Simulation summary

β-Si<sub>3</sub>N<sub>4</sub>(0001) with surface group densities of 6.0 nm⁻² for OH and 6.0 nm⁻² for NH, etch step (*N)2(*NH)Si(OH) + HF(g) + HF(g) → (*N)(*NH)SiF(OH) + *NH + HF(g) (HF breaking the Si-N back bond (to *N), with a second HF as the proton's relay), 1.50 nm² cell / rev-vdW-DF2//r2SCAN+rVV10 (remark: not checked against measurements; the surface is metastable, as it has a lower form) / total adsorption energy of the two co-adsorbed reactants (negative for exothermic adsorption) -1.10 eV / energy of reaction for infinitely separated reactants and products 0.07 eV / reaction energy from separated reactants to separated products at the most favorable site found -0.22 eV / relative energy of the adsorbed product state (separated reactants = 0) -0.47 eV